tetragonal V2Fe4BeSi(100) slab [P4/mmm, No. 123], NM calculation / DFT-r2SCAN / surface energy 3.38 J/m²
orthorhombic Ti3BO(120) slab [Pnma, No. 62] / DFT-PBEsol / surface energy 2.70 J/m²